[r²SCAN+U] rhombohedral Zn11Fe2O14 (R3m, no. 160): modulus of rigidity = 46 GPa, Young's modulus = 125 GPa
[r²SCAN+rVV10] monoclinic Ag2S2O5 (P21/m, no. 11): magnetic moment = 0.00 μB/atom
[HSE06+D3] orthorhombic AgRuO(PO4) (Pnna, no. 52): V/N = 12.6 Å³/atom
[HSE] Ni2In-type SrF2 (P63/mmc, no. 194): calculated energy gap = 8.29 eV